Calculations on a Li2SiO3(110) slab (Cmc21, orthorhombic) (9.3 Å thick) with PBE0@PBE yield a valence band maximum below the vacuum level of 7.39 eV.

Calculations on the (100) surface of K3OBr (P4/mbm) (10.9 Å film) with HISS yield a valence band maximum below the vacuum level of 2.65 eV.